monoclinic Ge2Bi2Te5 (Cm)
functional: GGA-PBE
remark: doubtful: the gap is so narrow that the bands may be inverted
hole effective mass (harmonic mean over directions): 0.418 mₑ

SnGe2SiO8 (C2/m), +1% uniaxial strain along [001], other dimensions held
functional: GGA-PBEsol
hole effective mass (harmonic mean over directions): 1.372 mₑ
E(ε) − E(0): 0.743 meV atom⁻¹
tension-positive uniaxial stress: 3.064 GPa

tetragonal Ba2ZrTiO6 (P4/mmm), -1.5% uniaxial strain along [110]
functional: GGA-PBEsol
remark: doubtful
hole effective mass (harmonic mean over directions): 1.243 mₑ

antifluorite potassium telluride
functional: DFT-LDA
remark: doubtful
hole effective mass (harmonic mean over directions): 6.334 mₑ

tetragonal hafnium germanate (I-4m2)
functional: GGA-PBE
remark: doubtful
hole effective mass (harmonic mean over directions): 4.034 mₑ

HfZrGe2O8 (I-4), +1.6% biaxial strain in the (001) plane, other dimensions held
functional: GGA-PBEsol
remark: doubtful
hole effective mass (harmonic mean over directions): 4.938 mₑ

Li2In2SSe3 (C2)
functional: PW91
hole effective mass (harmonic mean over directions): 0.457 mₑ

monoclinic NaLaScNbO6 (C2/m), +3% uniaxial strain along [100], other dimensions held
functional: GGA-PBEsol
remark: doubtful
hole effective mass (harmonic mean over directions): 3.740 mₑ

KBiZr2O6 (Pmm2)
functional: DFT-LDA
remark: doubtful
hole effective mass (harmonic mean over directions): 1.725 mₑ

SnGeO4 (P2/c), +1% biaxial strain in the (001) plane
functional: SCAN
remark: doubtful
hole effective mass (harmonic mean over directions): 3.760 mₑ

monoclinic WMoS2Se2 (Cm)
functional: PBE+D3(BJ)
hole effective mass (harmonic mean over directions): 0.764 mₑ

CsCl-type cesium iodide
functional: MS2
hole effective mass (harmonic mean over directions): 1.043 mₑ

monoclinic sodium carbonate
functional: GGA-PBEsol
remark: doubtful
hole effective mass (harmonic mean over directions): 2.963 mₑ

TiPt2S2Se4, 2D form, +2% uniaxial strain along a shortest lattice vector, other dimensions held
functional: DFT-LDA
hole effective mass (harmonic mean over directions): 0.354 mₑ

cubic Sr2TiSnO6 (Fm-3m)
functional: GGA-PBEsol
remark: doubtful
hole effective mass (harmonic mean over directions): 1.074 mₑ

trigonal Ba2SrHf3O9 (P-3m1)
functional: GGA-PBE
remark: doubtful
hole effective mass (harmonic mean over directions): 1.230 mₑ